Hf₅Mn₄Ru(110) surface (P4/mmm, tetragonal), 4.4 Å thick film; PBEsol (remark: doubtful); magnetic moment 0.8 Bohr magnetons per atom
Ba₃O₈SrV₂ (Amm2, orthorhombic); vdW-DF (remark: doubtful: the result may owe much to the strain of another method's geometry); magnetic moment 0.1 Bohr magnetons per atom
NpO2 (Fm-3m); r²SCAN; magnetic moment 1.0 Bohr magnetons per atom
CaCo₄LaP₄ (P4/mmm, tetragonal); HSEsol; magnetic moment 0.4 Bohr magnetons per atom
Sc5MnCu4 (P4/mmm), (110) surface, 6.7 Å film; LDA (remark: doubtful); magnetic moment 0.3 Bohr magnetons per atom
Ba2Fe3CuGa10 (Cm); HSE06; magnetic moment 0.5 Bohr magnetons per atom
GdPdAl (P-62m), (10-10) surface, 6.2 Å film; PBEsol+SOC; magnetic moment 2.3 Bohr magnetons per atom
Cs2SrMnBr6 (P-3m1), (10-10) surface, 20.0 Å film; SOGGA; magnetic moment 0.5 Bohr magnetons per atom
Ir₃Rh, slab cut parallel to the (0001) plane, ca. 11 Å thick, outermost iridium exchanged for cobalt; LDA; magnetic moment 0.6 Bohr magnetons per atom
Al₂B₂Fe₃(100) surface (Cmmm, orthorhombic), 7.2 Å thick film; PBEsol; magnetic moment 0.5 Bohr magnetons per atom
Co₃NiPt₄ (I4/mmm, tetragonal); PBEsol; magnetic moment 1.0 Bohr magnetons per atom
Pu₄SSe₃ (Pm-3m, cubic); PBEsol; magnetic moment 2.8 Bohr magnetons per atom